{"compound": "otherwise bare GaAs(111)A-(2 × 2) surface", "system": "reaction Cl* → Cl(g) (desorption of a radical) at a surface Ga atom, next to an unterminated As atom, 1.66 nm² supercell", "method": "HSE06-D3(BJ)//r2SCAN+rVV10", "remark": "not checked against measurements", "E_des [eV]": 2.80}
{"compound": "2×2-reconstructed InN(0001) surface with N adatoms and H coverage", "system": "reaction H* → H(g) (desorption of a radical) at a surface N adatom, surface cell area 1.30 nm²", "method": "RPBE//r2SCAN+rVV10", "remark": "not checked against measurements", "E_des [eV]": 4.56}
{"compound": "otherwise uncovered (110) surface of GaP", "system": "reaction Cl* → Cl(g) (desorption of a radical) at a surface Ga atom, next to an unterminated P atom, 1.25 nm² supercell", "method": "HSE06-D3(BJ)//r2SCAN+rVV10", "remark": "not checked against measurements", "E_des [eV]": 2.51}